formula; space group; case; theory; remark; result; measured
Mg2Pt9Y; P4/mmm; Cd_{Mg}, 1 in 4; r2SCAN+SOC; -; DOS within ~0.4 eV of E_F 0.755 states/eV per atom; -
ZrTaIr2; P4/mmm; (110) surface, 6.3 Å film; r²SCAN; -; WF 4.13 eV; -
Al16Rh7Ti6; Fm-3m; Mn_{Ti}, 1 in 6; HSE; -; DOS within ~0.4 eV of E_F 0.261 states/eV per atom; -
HfGa2; Cmmm; (100) surface, 7.9 Å film; r²SCAN; -; surface energy 1.67 J m-2; -
Hf4NiAl; P4/mcc; (101) surface, 4.1 Å film; GGA-PBEsol; -; surface energy 1.99 J m-2; -
IrPTe; Pbca; (001) surface, 12.2 Å film; HSE; -; electron affinity (EA) 4.13 eV; -
(1 1 0) Au2GaZr surface; Fm-3m; 4.6 Å film; SevenNet-0 (machine-learned potential); -; surface energy 0.79 J m-2; -
ordered Hf2.5Ti0.5Ni2Zn; I4/mmm; -; r²SCAN; -; E_form -0.31 eV per atom; -
(1 0 0) C4HfNb5 surface; C2/m; 6.6 Å film; mBEEF; doubtful: it includes the strain energy of another functional's geometry; surface energy 2.11 J m-2; -
Ir6RhTi; Fm-3m; Fe_{Rh}, 1 in 4; HISS; doubtful; net μ_spin per cell 0.643 μB; -
FrLuS2; R-3m; -; PET-MAD-S 1.6+D3(BJ) (machine-learned potential); -; "polycrystalline shear modulus in the Voigt-Reuss-Hill approximation 26.09 GPa; polycrystalline Young's modulus (Hill) 65.81 GPa; Voigt-Reuss-Hill Poisson ratio ν_VRH 0.261; longitudinal acoustic velocity (polycrystalline average) 3.446 km/s; transverse elastic wave velocity in the polycrystal 1.959 km/s; Debye temperature from elastic constants 213.0 K"; -
diantimony trisulfide; P2_1/c; two-dimensional structure, 1 layer; r2SCAN+rVV10+SOC; -; calculated band gap 2.36 eV; bulk Sb2S3 (Pnma): band gap = 1.7 eV (0 K)